The O vacancy in xenotime YPO<sub>4</sub> (growth conditions most conducive to defect formation) was studied in r2SCAN with HSE06 band edges (remark: further charges may be stable), where its formation energy with Fermi level in mid gap equals 1.25 eV.
The Hf vacancy in triclinic Na<sub>2</sub>HfSi<sub>2</sub>O<sub>7</sub> [P-1, triclinic] (growth conditions most conducive to defect formation) was studied in r2SCAN with HSE06 band edges, where its formation energy with Fermi level in mid gap equals 3.47 eV.
Within r2SCAN with HSE06 band edges, O vacancy in Au2(Se2O5)(SeO3)2 [C2/c] (site 8f at 0.13 0.05 0.75, in equilibrium with the phases into which the crystal would decompose) (remark: further charges may be stable) is found to have a formation energy with Fermi level in mid gap of 1.16 eV.
Sn at the In position in monoclinic Li<sub>2</sub>In<sub>2</sub>SiSe<sub>6</sub> [Cc, monoclinic] (Wyckoff position 4a at (0.02, 0.4, 0.31), chemical potentials most favourable to the defect) was studied in r2SCAN+rVV10 with HSE06 band edges, where its formation energy with Fermi level in mid gap equals 0.20 eV.
The O vacancy in monoclinic barium tungsten oxide (BaWO<sub>4</sub>) [P2<sub>1</sub>/c, monoclinic] (4e site, x = 0.22, y = 0.73, z = 0.55, in the growth limit that most favours the defect) was studied in r2SCAN with HSE06 band edges (remark: further charges may be stable), where its formation energy with Fermi level in mid gap equals -0.31 eV.
Within r2SCAN+rVV10 with HSE06 band edges, interstitial Sc in Sc3GaTe6 [Cmc21] (in the growth that favours it most) (remark: further charges may be stable) is found to have a formation energy with Fermi level in mid gap of 2.29 eV.
Within r2SCAN+rVV10 with HSE06 band edges, the La vacancy in monoclinic LaSb<sub>3</sub>Te<sub>6</sub> [P2<sub>1</sub>/m, monoclinic] (growth conditions most conducive to defect formation) is found to have a formation energy with Fermi level in mid gap of 0.33 eV.
Within r2SCAN with HSE06 band edges, interstitial H in half-Heusler TiPtGe [F-43m] (in the growth that favours it most) is found to have a formation energy with Fermi level in mid gap of 1.89 eV.